Compound & Symmetry & Theory & ΔEf [eV per atom] \\
\hline
AlHF2 & Cc & r2SCAN+rVV10 & -2.6 \\
ilmenite TiSnO3 & - & HSE06+D3 & -2.4 \\